r2SCAN-L predicts that a neutral vacancy on the Zn sublattice (6-fold site) in NiZn2O4 (Imma) (supercell size: 28 atoms) has a density of states within about 0.4 eV of the Fermi energy of 0.434 states/eV per atom.
DFT-PBEsol predicts that a neutral vacancy on the In sublattice (10-fold site) in Ba4SrIn6 (P-6m2) (supercell size: 33 atoms) has a density of states within about 0.4 eV of the Fermi energy of 0.714 states/eV per atom.
r2SCAN+SOC gives I at the Te position in Sc5Si2Te (Fmmm) (substitution level 1/4) a density of states within about 0.4 eV of the Fermi energy of 1.133 states/eV per atom.
DFT-PBEsol predicts that Co2Ni3Pt5Cu6 (P1) has a density of states within about 0.4 eV of the Fermi energy of 1.015 states/eV per atom, a spin polarisation of the electronic states near the Fermi level of -39.20 %, a largest on-site spin moment of 1.750 Bohr magnetons and a mixing energy relative to CoNi4Cu3 and CoPt4Cu3 in the Cm structure of -20.15 meV atom⁻¹.
SCAN+rVV10 gives NbTaW7 (Fmm2) a density of states within about 0.4 eV of the Fermi energy of 0.391 states/eV per atom.
DFT-r2SCAN gives ScCuB (Cmcm) a density of states within about 0.4 eV of the Fermi energy of 0.345 states/eV per atom.
DFT-r2SCAN predicts that a neutral vacancy on the Pd sublattice (next to 8 Pd and 4 Sb) in Pd5Cu2Sb (C2/m) (supercell size: 32 atoms) has a density of states within about 0.4 eV of the Fermi energy of 0.381 states/eV per atom.
DFT-HSE06 gives Mn at the Ge position in Hf3Ge2 (P4/mbm) (substitution level 1/12) a density of states within about 0.4 eV of the Fermi energy of 0.495 states/eV per atom, a spin polarisation of the electronic states near the Fermi level of 7.62 % and a largest on-site spin moment of 3.890 Bohr magnetons.
DFT-r2SCAN predicts that LaPt4Ni (P-31m) has a density of states within about 0.4 eV of the Fermi energy of 0.703 states/eV per atom.
DFT-PBEsol predicts that Zr4TiPt (Amm2) has a density of states within about 0.4 eV of the Fermi energy of 1.200 states/eV per atom and a mixing energy relative to Ti5Pt and Zr5Pt in the Cmmm structure of 19.68 meV atom⁻¹.
WC gives C at the P position (4-fold site) in LaCu4P3 (P4/mmm) (substitution level 1/12) a density of states within about 0.4 eV of the Fermi energy of 0.346 states/eV per atom.
DFT-HSE06 gives Ga at the Ni position (next to 4 B, 6 Co, 1 Fe and 4 Ni) in FeCo4Ni3B4 (Amm2) (substitution level 1/9) (remark: doubtful: the cells may be in different spin or electronic states, so their differences needn't come from the stated change) a density of states within about 0.4 eV of the Fermi energy of 0.207 states/eV per atom, a spin polarisation of the electronic states near the Fermi level of -9.24 % and a total magnetization of the cell of 26.72 Bohr magnetons.